DFT results

CAM-B3LYP run on CaVZnF6 in P312, +3.6% biaxial strain in the (0001) plane finished: largest spin moment on one atom = 2.466 μB, energy relative to the unstrained cell = 11.11 meV/atom, mean in-plane stress, positive in tension = 3.763 GPa